[Ba(C2H6O7P2)(H2O)6] in aqueous solution, capped square antiprismatic, singlet, ligand bound by 1 alcohol OH and 2 phosphoryl O, protonated at coordinated alcohol O and phosphoryl O ×2; ligand, in any protonation state: 1-hydroxyethane-1,1-diphosphonate by B3LYP-D4/C-PCM with 12 explicit outer waters -> avg. d(Ba–O_phosphoryl) 2.841 Å, mean bond length from Ba to the ligand's alcohol OH 2.818 Å, average Ba–OH₂ bond length 2.901 Å, total number of HBs donated to the outer solvating waters 9, total number of HBs accepted from the outer solvating waters 9